| formula | space group | system | method | remark | result |
|---|---|---|---|---|---|
| beta-H₂NiO₂ | - | neutral vacancy on the oxygen sublattice, +0.75% biaxial strain in the (0001) plane, 45-atom supercell | rev-vdW-DF2 | - | average outward displacement of the defect's nearest neighbors -1.051 Å; largest displacement magnitude among host-lattice atoms 1.051 Å |
| 2H-WSSe | - | two-dimensional crystal, thickness of 2 layers | LDA | doubtful | electron affinity χ 3.62 eV |
| ordered In₀.₅Ga₀.₅P₀.₅As₀.₅(010) slab | Cm | film 4.1 angstroms in thickness | PBE+D3 | - | ionization potential 5.60 eV |
| Sb₂Se₂Te | R3m | two-dimensional crystal, 1 ML | rev-vdW-DF2 | doubtful | electron affinity χ 4.98 eV |
| AuZn | P6₃/mmc | neutral gold-on-zinc antisite defect, 32-atom cell, Au-rich growth conditions | WC | doubtful: it includes the strain energy of another functional's geometry | defect formation enthalpy ΔHf 0.64 eV |
| YGaSc₂Al₂N₆ | C2 | - | PBE | - | mixing energy relative to YScAlN₃ and GaScAlN₃ in the Imm2 structure 6.843 meV per atom |
| ordered Ga₀.₇₅Al₀.₂₅P | Amm2 | tin dopant on a gallium site (site 2 of 2), 1 of 12 replaced | PBE+D3(BJ) | doubtful: it includes the strain energy of another functional's geometry | energy of substitution 1.79 eV |
| Cs₂NaScI₆(110) slab | Fm3̄m | film 8.4 angstroms in thickness | MACE-MPA-0 (machine-learned potential) | - | surface energy 0.10 J/m2 |